Simulation summary

## missing O atom near the SiO₂-on-4H-SiC interface on the polar faces (model 3), 0.6 Å into the amorphous SiO2 from interface 1, the Si face, (0001), of 4H-SiC against SiO2, total charge 0, reaction: Si-Si + H2 → Si-H + H-Si
r2SCAN+rVV10 + transition-state theory with a kT/h prefactor results
remark: one path at one site in one model; not checked against measurements
order of magnitude, log10(k/s⁻¹), of the forward rate with zero-point vibrational energy correction at 125 °C: -20.8
order of magnitude, log10(k/s⁻¹), of the forward rate with zero-point vibrational energy correction at 400 °C: -6.8
log10(k_rev/s⁻¹) with zero-point energy correction at 125 °C: -1.5
log10(k_rev/s⁻¹) with zero-point energy correction at 400 °C: 4.6

## O vacancy near the SiO₂/Si₀.₇₅Ge₀.₂₅(001) interface, Si₀.₇₅Ge₀.₂₅ coherently strained to Si, 2.0 Å into the amorphous SiO2 from interface 1, total charge 0, reaction: Si-Si + NH3 → Si-NH2 + H-Si
RPBE + transition-state theory with a kT/h prefactor results
remark: one path at one site in one model; an end point may not be fully relaxed; may include a change elsewhere in the stack; more than one step, with one saddle converged; not checked against measurements
order of magnitude, log10(k/s⁻¹), of the forward rate with zero-point vibrational energy correction at 125 °C: 1.6
order of magnitude, log10(k/s⁻¹), of the forward rate with zero-point vibrational energy correction at 400 °C: 6.5